| Compound | Symmetry | Case | Method | Conduction band minimum below the vacuum level [eV] |
|---|---|---|---|---|
| InGaSe2 | P-3m1 | sheet, 4 layers | LDA | 5.1 |